Simulation summary

- wurtzite AlN [P63mc], O on N's site next to Y on Al's site, charge -1: r2SCAN meta-GGA (remark: such values missed their lab check, which had only other elements) ΔE<sub>B</sub>(Al 2p) relative to the perfect crystal (initial state, mean of 2 atoms 2.2 Å from the defect centre) -0.20 eV, Al 2p initial-state CLS (binding-energy scale, perfect-crystal reference) of one atom at a distance of 2.5 Å from the defect centre -1.18 eV, Al 2p initial-state CLS (binding-energy scale, perfect-crystal reference) of one atom at a distance of 2.6 Å from the defect centre -0.48 eV, ΔE<sub>B</sub>(Al 2p) relative to the perfect crystal (initial state, mean of 2 atoms 3.7 Å from the defect centre) -0.48 eV, Al 2p initial-state CLS (binding-energy scale, perfect-crystal reference) of one atom at a distance of 4.1 Å from the defect centre -0.63 eV
- SiO<sub>2</sub>/GaN stack with interfaces on the polar GaN faces, added F atom (bonded to 1 Si at 1.68 Å and 1 Ga at 2.12 Å with an angle of 118°; 1.0 Å into the amorphous SiO2 from the interface at the Ga face (0001) of GaN) at an O vacancy with added F (charge +1; 1.0 Å into the amorphous SiO2 from the interface at the Ga face (0001) of GaN) in a stack: HSE06 hybrid DFT (remark: one small model of the interface) ground-state IAO charge of F -0.47 e
- a-GaZnO (Ga:Zn = 2:1), O atom (bonded to 2 Ga and 1 Zn; 2.78 Å from the defect) at an O vacancy holding two H (charge 0; as two H on metals; the missing O was bonded to 2 Ga and 1 Zn; nearest metals Ga at 2.0 Å, Zn at 2.0 Å, Ga at 2.3 Å, Ga at 3.2 Å and Ga at 3.2 Å): r2SCAN meta-GGA (remark: such values missed their lab check; a learned potential made the glass) ¹⁷O quadrupolar coupling constant C_Q 4.73 MHz, quadrupolar asymmetry parameter η<sub>Q</sub> 0.13
- monoclinic ZrO<sub>2</sub>, N incorporated on the O sublattice (N<sub>O</sub>), 4-fold Zr-coordinated O site, mean distance 2.21 Å, total magnetic moment 1 μB for q = 0 and 0 μB for q = -1, metastable configuration for q = 0: r2SCAN meta-GGA (remark: one charge is never the lowest (negative U); such barriers missed their lab check, and real ones can be far lower) E<sub>b</sub>,n (classical, CC diagram, q = 0 before capture) 1.15 eV
- binding of I⁻ to [Fe(H<sub>2</sub>O)<sub>6</sub>]²⁺ in aqueous solution to form [FeI(H<sub>2</sub>O)<sub>5</sub>]⁺ and H<sub>2</sub>O: ωB97M-V/SMD//B3LYP-D4 with 12 explicit outer waters (remark: this method missed its lab check; the method's mean absolute error on like measurements is 2.5 log units) log10 K<sub>assoc</sub> at T = 25 °C -1.5, standard Gibbs free energy change for the reaction at 25 °C 8.8 kJ/mol
- aluminum on the indium site with added fluorine near the interface of a-HfO<sub>2</sub> on a-In<sub>2</sub>O<sub>3</sub>, a-In<sub>2</sub>O<sub>3</sub> side of interface 1, d = 6.7 Å: r2SCAN meta-GGA (remark: one site in one model; a metastable level in HSE06; the glass itself may hold the carrier; includes a wider rearrangement of the stack; the same calculation in HSE06 missed its lab check) E<sub>t</sub> − E<sub>v</sub> (0/-1), a-In<sub>2</sub>O<sub>3</sub> 0.63 eV
- the reaction Rh(CH2CHCHCH2)(Cp)* → Rh(CH2CHCHCH)(Cp)* + H* on Rh(111) precovered with 7.6 CO per nm², 1.57 nm² cell: harmonic transition-state theory on RPBE//rev-vdW-DF2 (remark: only an estimate, as no saddle converged; may be too fast, as any rise to the separated fragments isn't counted) log10 of the probability of reaction per impinging gas molecule at 300 °C, provided the layer does not block it -23.7
- pristine (10-10) facet of hexagonal wurtzite ZnO, etch step *OH + *OH → *O + H2O(g) (H2O forming from OH and a neighbouring OH; once the site has reacted with 2 HBr), periodic slab with a lateral area of 1.34 nm²: r²SCAN+rVV10 (remark: the initial surface may have a lower form) zero-point vibrational energy correction to the barrier -0.14 eV, zero-point energy correction to ΔE<sub>rxn</sub>, products separated -0.12 eV